Calculated properties

La3BiO6(0001) (R-3) was studied in G0W0@r2SCAN, with the vacuum from r2SCAN, where its electron affinity by G0W0 at the most stable face equals 0.12 eV and its ionisation energy by G0W0 at the most stable face equals 4.57 eV. ErW7Ir2 (P4/mmm) was studied in r2SCAN, where its density equals 18.41 g/cm³, its energy above competing phases equals 147 meV/atom and its states at Fermi level equals 0.43 per eV per atom.